Simulation summary

compound; space group; method; remark; density of states within about 0.4 eV of the Fermi level [states/eV per atom]
Pb2Si; #225; TM; doubtful; 0.467